Si3Sn [P-4m2], +1.6% biaxial strain in the (001) plane by GGA-PBEsol -> computed band gap 0.31 eV
C6 Si2 Ta7 W1 [Cm, no. 8], -0.8% uniaxial strain along [001] by GGA-PBEsol -> computed band gap 0.00 eV